We ran r²SCAN on O-site F (F(O)) in monoclinic ordered Hf₀.₅Zr₀.₅O₂ (Pc) (ferroelectric orthorhombic phase with alternating (001) planes of Hf and Zr, q = +1, at the O site neighboring 2 Hf at 2.04–2.13 Å and 1 Zr at 2.17 Å) and found that its Bader partial charge q on one oxygen atom lying 3.7 Å from the defect center is -1.33 e, its Bader partial charge q on one oxygen atom lying 4.2 Å from the defect center is -1.33 e and its average net Bader charge of 2 oxygen atoms at a distance of 4.3 Å from the defect centre is -1.33 e. When H at an interstitial site in amorphous Ga-Zn oxide (Ga:Zn = 1:5 at. ratio) (site average) is calculated with HSE06 (remark: a learned potential made the glass; not checked against measurements; the RPA puts such levels lower in energy), the energy below the CB edge at which the +1 and -1 charge states have equal formation energies (only the hydride counted for -1) is -0.52 eV. When wurtzite-type AlN containing 4.17 at.% substitutional arsenic on an anion basis (Al₄₈N₄₆As₂ cell at its equilibrium lattice parameters) is calculated with r²SCAN, the static k value perpendicular to the c-axis at fixed strain is 8.21 and the static k value along c at fixed strain is 9.95. When one Ne atom in amorphous SiBCN (hydrogen content 8 at.%, cell composition Si₂₈B₂₄N₅₄C₈H₁₀) (TS structure at the bottleneck window of one cell, a ring made up of 8 Si, 3 B and 11 N, centered 1.97 Å from the nearest atom of the guest-free glass, shortest contact r(Ne···H) = 2.06 Å) is calculated with r2SCAN+rVV10 (remark: the glass is a bond-switching model), the net Bader charge of the neon atom is -0.04 e, the maximum host-atom displacement is 0.17 Å and the glass strain energy is 0.07 eV. We ran a mean-field microkinetic model on optB88-vdW//rev-vdW-DF2 (worse than guessing on published processes) on thermal atomic layer deposition of rhodium on Rh(111) from (1,3-butadiene)(cyclopentadienyl)rhodium with N₂O as the co-reactant (doses: 10 Pa for 2 s then 100 Pa for 10 s, with 5 s purges) (remark: this model missed its lab check; the precursor already loosens a ligand as it lands; the model has no sink for the precursor's carbon, so any that stays limits growth; no sign that the precursor is stable) and found that its upper bound of the ALD temperature window, 50–400 °C scan is 400 °C. We ran r²SCAN on an O atom (bonded to 1 In, 1 Ga and 2 Zn; 3.53 Å from the defect) at interstitial H (charge +1; as a hydroxyl; nearest metals Ga at 2.3 Å, In at 2.4 Å, Ga at 2.5 Å, Ga at 2.8 Å and In at 3.0 Å) in amorphous oxide with a metal composition of In:Ga:Zn = 2:1:1 (remark: such values missed their lab check; a learned potential made the glass) and found that its C_Q (e²qQ/h) of ¹⁷O is 3.17 MHz and its η_Q is 0.36. When Ti(cyclo[CCHCHCHCHCH])(C6H6) adsorbed on Si-terminated C54-TiSi2(111) precovered with 15.4 Si per nm² (cell cross-section 1.82 nm^2) is calculated with RPBE//rev-vdW-DF2 (remark: the same calculation in rev-vdW-DF2 missed its lab check on clean surfaces; the surface itself rearranges; the layer rearranges into a lower form than its reference; the layer is metastable), the energy of formation from Ti(s), CH₄(g) and H₂(g) is 13.92 eV. When the etch step H(g) → H (on the site's own Si), with the surface's Ge-Si parted (the first reaction of H• near the Si-Si dimer bond of (*Ge)(*Si)(*SiH)SiH; Ge in place of one of the site's Si neighbours) on Si(100) 2×1 with both atoms of every dimer bearing one H (1.18 nm^2 surface supercell) is calculated with HSE06-D3(BJ)//r2SCAN+rVV10 with a ωB97M-V cluster correction (remark: not checked against measurements), the reaction energy relative to the separated reactants is -1.14 eV. We ran r2SCAN + Kubo-Greenwood on PBEsol geometries on randomly distributed Si_W substitutional defects in tetragonal W₅Si₃ (I4/mcm) (10% of W sites, equivalent to 6.2 per 100 total lattice sites, no thermal vibrations, isotropic average) (remark: not checked against measurements; spin-orbit coupling, which is left out, would probably raise it) and found that its residual (zero-temperature) resistivity is 136 uOhm cm and its residual resistivity per unit defect concentration is 22 μΩ cm per % of sites. We ran HSE06 on Si-site Se (Se(Si)) in zinc-blende Si₀.₅Ge₀.₅ (alloy with ordered site occupancies, energetically preferred defect structure taken separately for each charge) (remark: not checked against measurements) and found that its elastic dipole P at charge +2, Fermi level at the valence band maximum, with P_ij = P δ_ij (positive for expansion of the host) is 5.1 eV. When Pb adatom on a free-standing 1H-WSe₂ monolayer with a V_Se2 column vacancy (top and bottom Se of the same column missing) is calculated with r2SCAN+rVV10 (remark: this method missed its lab check), the E_sheet + E_free atom − E_sheet+atom at the most stable site is 2.70 eV, the energy at the penetration transition state, referenced to the free atom is 0.87 eV, the ΔE at the most stable site vs. bulk Pb is 0.40 eV, the E_f of the penetration transition state (μ_Pb = bulk Pb) is 3.97 eV, the lowest-energy-site energy with respect to an adatom on the pristine monolayer is -1.78 eV and the E_TS for penetration vs. adatom on the pristine sheet is 1.79 eV. When gaseous Ru(CH2)Cp(CO)2 is calculated with ωB97M-V//ωB97X-D3(BJ), the multiplicity of the most stable spin state is 2. When the gas-phase dissociative electron attachment e⁻ + PhEt → C8H9⁻ (SMILES C[CH]c1ccccc1) + H (parent molecule: ethylbenzene) is calculated with B2GP-PLYP-D3(BJ)//ωB97X-D3(BJ) (remark: not checked against measurements), the thermochemical threshold E_th(0 K) is 2.90 eV. We ran detailed balance with unit sticking on rev-vdW-DF2 on adsorbed SiCl₂ on Si-terminated CoSi₂(111) (remark: this method missed its lab check on binding energies) and found that its log10(k_des/s⁻¹) at 200 °C is -6.1, its log10(k_des/s⁻¹) at 300 °C is -2.1 and its log10(k_des/s⁻¹) at 400 °C is 0.6. We ran RPBE on W lattice-matched in-plane to an Ti(0001) substrate (remark: the same calculation in r2SCAN+rVV10 missed its lab check on wetting; the slab's magnetism may be an artefact) and found that its energy change per atom on transferring metal from its unstrained bulk to monolayer 1 (negative when it wets) is 0.70 eV, its layer-resolved formation energy per atom, ML 2, relative to unstrained bulk metal is 0.25 eV, its layer-resolved formation energy per atom, ML 3, relative to unstrained bulk metal is 0.38 eV, its energy per unit area to cover the bare substrate with one monolayer taken from the bulk metal is 1.48 J/m², its E_b(1 ML) = (E_slab + N E_atom − E_ML/slab)/N is 6.95 eV and its energy change per atom on swapping the first monolayer with the substrate's outermost layer is -0.45 eV. When CH3CHC(O)CHCHCHC adsorbed on Ir(111) is calculated with rev-vdW-DF2, the minimum adsorbate–surface C–Ir distance is 1.99 Å, the minimum adsorbate–surface O–Ir distance is 2.13 Å, the longest carbon-carbon bond length in the adsorbate is 1.52 Å and the d(C–O) in the adsorbate is 1.31 Å. We ran r2SCAN+rVV10 on the band of the scissor of CH2 bonded to C and N (mixed with the antisymmetric deformation of CH3 bonded to C; the higher in wavenumber of 2 such; one mode per cell) at the reacting site after the step Hf(NEtMe)4 → Hf(NEtMe)3* + NEtMe* on bare α-quartz SiO2(0001), closed by siloxane bridges (1.4 nm² cell) (remark: such values missed their lab check in r2SCAN+rVV10; the product may have lower forms) and found that its harmonic vibrational frequency is 1499 cm-1. When an In atom (bonded to 6 O at 2.09 to 2.24 Å) in amorphous In₂O₃ (a-In₂O₃) (defect-free, melt-quenched sample 1) is calculated with HSE06 on r2SCAN geometries (remark: such values missed their lab check, which had only other elements; a learned potential made the glass), the nuclear quadrupole interaction constant C_Q(¹¹⁵In) is -98 MHz. When methoxo(methyl)bis(methylcyclopentadienyl)hafnium adsorbed on amorphous TiO2 with 4.1 OH per nm² (1.46 nm² cell) is calculated with transition-state theory on ωB97M-V//r2SCAN+rVV10 (remark: not checked against measurements; one patch of a glass that a learned potential made), the Arrhenius activation energy for molecular desorption (250 °C) is 1.60 eV, the common logarithm of k_des in s⁻¹ for the molecularly adsorbed species leaving intact at 150 °C is 2.8, the common logarithm of k_des in s⁻¹ for the molecularly adsorbed species leaving intact at 250 °C is 6.4, the common logarithm of k_des in s⁻¹ for the molecularly adsorbed species leaving intact at 350 °C is 8.9 and the common logarithm of k_des in s⁻¹ for the molecularly adsorbed species leaving intact at 450 °C is 10.7. We ran DD-r2SCAN on P migration by the vacancy mechanism in wurtzite GaN (P63mc) (path: the lowest for long-range travel, on N's site, paired with a vacancy of N, charge +1) (remark: not checked against measurements) and found that its migration barrier E_m is 4.68 eV. We ran r2SCAN + a Boltzmann size-effect model on B19 WIr ((001) single crystal, transport along [010], fully diffuse surface scattering (p = 0)) (remark: not checked against measurements; its bulk resistivity comes from a calculation that missed its lab check) and found that its ρ_film (5 nm, 295 K) is 16.3 uOhm cm, its ρ_film (10 nm, 295 K) is 14.3 uOhm cm and its ρ_film (20 nm, 295 K) is 13.0 uOhm cm. When the transition state for diffusion of O into the Si-terminated Mo3Si(110) surface (1.5 O atoms/nm², between its most stable site up to 2.15 Å deep and that 2.15 to 4.3 Å deep) is calculated with rev-vdW-DF2, the height h of O above the top atoms of the bare surface is -3.66 Å, the d_min(O–Si) is 1.69 Å, the d_min(O–Mo) is 2.02 Å and the net Bader charge of O is -1.44 e. We ran scalar-relativistic ωB97M-V on a pair of neutral Re and Bi atoms in vacuum (lowest-lying state found, measured from the free-atom dissociation limit) (remark: not checked against measurements) and found that its interaction potential at an internuclear distance of 0.45 Å is 8140.0 eV, its interaction potential at an internuclear distance of 0.5 Å is 5646.3 eV, its interaction potential at an internuclear distance of 0.6 Å is 2935.2 eV, its interaction potential at an internuclear distance of 0.7 Å is 1644.6 eV, its interaction potential at an internuclear distance of 0.8 Å is 963.5 eV and its interaction potential at an internuclear distance of 0.9 Å is 585.7 eV. We ran r²SCAN on an O atom (bonded to 2 In and 1 Ga; 3.90 Å from the defect) at interstitial H (charge +1; as a hydroxyl; nearest metals In at 2.4 Å, In at 2.6 Å, Ga at 2.9 Å, In at 3.0 Å and Ga at 3.1 Å) in amorphous InGaZnO₄ (a-InGaZnO₄) (remark: such values missed their lab check; a learned potential made the glass) and found that its C_Q (e²qQ/h) of ¹⁷O is 4.70 MHz and its η_Q is 0.25.